BeAg2SnSe4 [I-4, tetragonal] | SOGGA | volume: 24 Å³ per atom
RuRh2Ag [P4/mmm, tetragonal] | mBEEF | volume: 14 Å³ per atom
In2GaAs3 [Imm2, orthorhombic] | LDA | volume: 26 Å³ per atom
BaTiP2 [R-3m, rhombohedral] | vdW-DF-C09 | volume: 22 Å³ per atom
Rb2NaCaF6 [Fm-3m], at 6 GPa | HSE06 | volume: 16 Å³ per atom
YScF6 [Fm-3m, cubic] | SevenNet-0 (machine-learned potential) | volume: 19 Å³ per atom
BiSAt [P21/m, monoclinic], ε_[100] = +4.5%, uniaxial | PET-MAD-S 1.6+D3(BJ) (machine-learned potential) | volume: 36 Å³ per atom
BeAg2SnTe4 [I-42m, tetragonal] | PET-OMAD-S (machine-learned potential) | volume: 29 Å³ per atom